We ran rev-vdW-DF2 on Mg4ZnGa (P4/mmm) (remark: doubtful) and found that its density of electronic states g(E) within roughly 0.2 eV on either side of the Fermi level is 0.340 states/eV per atom.